DFT results

| formula | functional | result |
|---|---|---|
| Ag Σ5(310) with Be | VASP (PBEsol) | boundary energy 0.099 J/m²; work of separation 2.25 J/m²; segregation energy of the least bound solute -0.874 eV; boundary expansion 0.560 Å |
| rhenium (10-11) twin interface containing nickel and silicon solutes | Our DFT code (PBE) | boundary energy -0.541 J/m²; work of separation 5.53 J/m²; embrittling potency 0.840 eV per solute |